First-principles data

magnesium palladium antimonide (MgPd2Sb) (space group Fm-3m) / DFT-r2SCAN / maximum phonon energy 30 meV
intermetallic PrPdIn (space group P-62m) / DFT-r2SCAN / maximum phonon energy 21 meV
intermetallic Ti2Ir3In2 (space group R-3m) / PBEsol + SOC / maximum phonon energy 40 meV
YbPt2 (space group Fd-3m) / PBEsol + SOC / maximum phonon energy 30 meV
Li2O (space group Fm-3m), electrons / PBEsol on HSE06 bands / maximum phonon energy 91 meV
MnP-type MoAs / DFT-r2SCAN / maximum phonon energy 35 meV
intermetallic ZrPd2Pt5 (space group I4/mmm) / DFT-r2SCAN / maximum phonon energy 26 meV
Ni9Ge2S2 (space group I-4m2) / DFT-r2SCAN / maximum phonon energy 50 meV
Sc4SbS2 (space group Cmcm) / PBEsol + SOC / maximum phonon energy 50 meV
palladium tin phosphide (Pd5SnP) (space group P4/mmm) / PBEsol + SOC / maximum phonon energy 42 meV
Sc2GeAs (space group Cmcm) / DFT-r2SCAN / maximum phonon energy 37 meV
nickel boride (Ni4B3) (space group C2/c) / DFT-PBEsol / maximum phonon energy 91 meV
niobium gallium carbide (Nb4GaC2) (space group R-3m) / DFT-r2SCAN / maximum phonon energy 79 meV
intermetallic SrMg2Pd (space group Cmcm) / DFT-r2SCAN / maximum phonon energy 32 meV
dysprosium cobalt carbide (DyCoC2) (space group Amm2) / DFT-r2SCAN / maximum phonon energy 160 meV
YB2C2 (space group P4/mbm) / DFT-r2SCAN / maximum phonon energy 170 meV
Nb2BN (space group Cmcm) / DFT-r2SCAN / maximum phonon energy 92 meV
B11 ZrAg / DFT-r2SCAN / maximum phonon energy 27 meV
NiIrZn2 (space group P4/mmm) / PBEsol + SOC / maximum phonon energy 36 meV
niobium cobalt silicide (Nb4CoSi) (space group P4/mcc) / DFT-r2SCAN / maximum phonon energy 52 meV
zinc-blende BeSe (space group F-43m), holes / PBEsol on HSE06 bands + SOC / maximum phonon energy 74 meV
palladium selenide (Pd5Se4) (space group P2_1/c) / DFT-PBEsol / maximum phonon energy 31 meV
PdAs2 (space group Pa-3) / DFT-r2SCAN / maximum phonon energy 35 meV
HfSiSe (space group P4/nmm) / PBEsol + SOC / maximum phonon energy 49 meV